Simulation summary

[rVV10] Nb₃W₂ (space group Fmmm): calculated band gap = 0.00 eV
[GW (G0W0@PBE)] 2H-WTe2 (space group P63/mmc): calculated band gap = 1.16 eV [measured: WTe2 (1T', 6-layer polytype): band gap = 0.06 eV (quantum spin Hall monolayer on bilayer graphene/6H-SiC, scanning tunneling spectroscopy)]
[DFT-r2SCAN] AlGa₃In₄N₈ (space group P4̄): calculated band gap = 0.82 eV
[DFT-r2SCAN] NbO₆Pb₂Sb (space group Amm2): calculated band gap = 0.72 eV
[AM05] Al₂CuNi₃ (space group P6̄m2): calculated band gap = 0.00 eV
[r²SCANh] ordered Sc₀.₅In₀.₅N (space group P4/mmm): calculated band gap = 1.59 eV
[HSE06@PBE] BrGe₂N, two-dimensional (2D) nanosheet, in the Ge₂NI lattice: calculated band gap = 1.79 eV
[rev-vdW-DF2] BInN₂ (space group C2/m) (remark: doubtful: the gap is so narrow that the bands may be crossed or inverted): calculated band gap = 0.08 eV
[HSEsol] Mg3ZnO4 (space group Cmmm): calculated band gap = 5.15 eV
[HSE06@PBE] Al₃AsP₂ (space group P3m1), uniaxial [0001] strain of -1.2%: calculated band gap = 2.10 eV
[SCAN] Si₄Ti₃W (space group Pmm2), uniaxial [001] strain of -1.5%: calculated band gap = 0.00 eV
[WC] ordered Mg₀.₅Zn₀.₅O (space group P6̄m2), -1.5% (101̄0) biaxial strain, out-of-plane dimension fixed: calculated band gap = 1.32 eV [measured: Mg0.5Zn0.5O (alloy): band gap = 4.5 eV (film, metastable solid solution)]
[GW (G0W0@PBE)] HfZr3O8 (space group P-4m2), +1.5% biaxial strain in the (001) plane: calculated band gap = 5.31 eV
[DFT-PBEsol] HNiO₂ (space group C2/m): calculated band gap = 0.00 eV [measured: HNiO2 (phase not stated): optical gap = 1.75 eV (approximate, n-type, charged electrode material, optical absorption)]
[DFT-HSE06] carbon (C) (space group Fd3̄m): calculated band gap = 5.32 eV [measured: band gap = 5.47 eV (diamond, undoped)]
[PBEsol+U] dimagnesium titanate (Mg₂TiO₄) (space group Fd3̄m), under an applied pressure of 10 GPa: calculated band gap = 4.98 eV
[DFT-PBE] CoMnNiRu (space group Pmmm), in the RuCoPdNi lattice: calculated band gap = 0.00 eV
[DFT-PBE] BaLa₂O₆Ti (space group R32), under an applied pressure of 4 GPa: calculated band gap = 2.25 eV
[DFT-PBE] GeN₈Si₄Zr (space group Pm), uniaxial [001] strain of +3%: calculated band gap = 2.31 eV
[DFT-PBEsol] gallium(II) telluride (GaTe), two-dimensional (2D) nanosheet: calculated band gap = 1.53 eV
[RPBE] lutetium orthoniobate (LuNbO₄) (space group Cmmm): calculated band gap = 2.36 eV
[HSE06@PBE] dicalcium stannate (Ca₂SnO₄) (space group Pbam): calculated band gap = 4.45 eV [measured: band gap = 5.05 eV]
[DFT-PBE] Ta₃Te₄ (space group P6₃/m): calculated band gap = 0.00 eV
[PBE+D3(BJ)] BiCuSe₃Sr (space group Cmcm), in the SrBiCuS₃ lattice: calculated band gap = 1.34 eV